First-principles data

## orthorhombic Ti$_{2}$TaRe$_{3}$ [Cmmm, No. 65]
r2SCAN meta-GGA results
shear modulus G: 112 GPa
Young's modulus: 294 GPa

## orthorhombic Hf$_{2}$NbAl [Cmcm, No. 63], (001) face
r2SCAN meta-GGA results
work function: 4.31 eV

## tetragonal NiPd$_{4}$O$_{5}$ [P4$_{2}$/m, No. 84], temperature: 300
HSE06 hybrid DFT results
remark: without scattering by spins, k-mesh untested
BTE-calculated κ$_{latt}$ in the direction of easiest heat flow at room temperature (DFT-HSE06): 63.43 W/(m·K)
HSE06-BTE average κ$_{lat}$ at room temperature with no isotope scattering: 64.75 W/(m·K)
HSE06 lattice thermal conductivity in the a direction at room temperature from the phonon BTE: 56.75 W/(m·K)
HSE06 phonon thermal conductivity in the b direction at room temperature from Boltzmann transport theory: 56.75 W/(m·K)
κ$_{L}$ along c at room temperature (HSE06, phonon BTE): 63.43 W/(m·K)

## orthorhombic KNaS [Pnma, No. 62]
r2SCAN meta-GGA results
total magnetic moment per atom: 0.00 μ_B/atom

## In15As13S3 [R3m], temperature: 300, grain: 50
Boltzmann equation in PET-MAD, on a structure that the potential relaxed and DFT didn't results
orientationally averaged κ$_{ph}$ at room temperature from the BTE with MLIP force constants: 8.80 W/(m·K)
MLIP-BTE lattice thermal conductivity κ$_{L}$ in the best-conducting direction at room temperature: 9.36 W/(m·K)
LTC in the most thermally resistive direction at room temperature from the phonon Boltzmann equation with MLIP force constants: 8.51 W/(m·K)
lattice thermal conductivity anisotropy ratio κ$_{max}$/κ$_{min}$ at room temperature (BTE, machine-learned potential): 1.10
Tr(κ$_{L}$)/3 of the isotope-pure crystal at room temperature from the phonon Boltzmann equation with an ML interatomic potential: 8.80 W/(m·K)
average phonon broadening relative to mode frequency at room temperature from the BTE with a machine-learning force field: 1.27 %

## rhombohedral Cs$_{6}$K$_{4}$Zn$_{4}$Sn$_{4}$Te$_{17}$ [R3m, No. 160], temperature: 300
Boltzmann equation in PET-MAD, on a structure that the potential relaxed and DFT didn't results
orientationally averaged κ$_{ph}$ at room temperature from the BTE with MLIP force constants: 0.19 W/(m·K)
MLIP-BTE lattice thermal conductivity κ$_{L}$ in the best-conducting direction at room temperature: 0.19 W/(m·K)
LTC in the most thermally resistive direction at room temperature from the phonon Boltzmann equation with MLIP force constants: 0.18 W/(m·K)
lattice thermal conductivity anisotropy ratio κ$_{max}$/κ$_{min}$ at room temperature (BTE, machine-learned potential): 1.09
Tr(κ$_{L}$)/3 of the isotope-pure crystal at room temperature from the phonon Boltzmann equation with an ML interatomic potential: 0.19 W/(m·K)
average phonon broadening relative to mode frequency at room temperature from the BTE with a machine-learning force field: 7.30 %

## rhombohedral ZnBeSe$_{2}$ [R3m, No. 160], temperature: 300
Boltzmann equation in r²SCAN+rVV10 results
direction-averaged lattice thermal conductivity κ$_{L}$ at room temperature from dispersion-corrected r2SCAN: 23.3 W/(m·K)
lowest directional κ$_{L}$ at room temperature (r2SCAN, phonon BTE): 19.97 W/(m·K)
lattice thermal conductivity anisotropy ratio κ$_{max}$/κ$_{min}$ at room temperature (BTE, r2SCAN): 1.25
mean fractional phonon linewidth at room temperature from r²SCAN Boltzmann transport calculations: 0.66 %
proportion of κ$_{L}$ due to wave-like phonon tunnelling at room temperature (Boltzmann equation, r2SCAN): 0.28 %

## K7Ba5Cu7O12 [C2/m]
r²SCAN+U results
average volume per atom: 19.7 Å³/atom